Calculated properties

compound  symmetry  case  theory  density of electronic states g(E) within roughly 0.2 eV on either side of the Fermi level [states/eV per atom]
CaScSe2(10-10) slab  R-3m  5.7 Å thin film  HSE06  0.602
PdAuIn2  -  (110) slab, thickness ~12 Å, Ag replacing the outermost In atoms  PBEsol  0.322
BaPtAuBiSb(010) slab  P21/m  9.6 Å thin film  HSE06  0.319
Zr4InGeN2  P-6m2  (11-20) surface, 4.9 Å film  PBEsol  0.690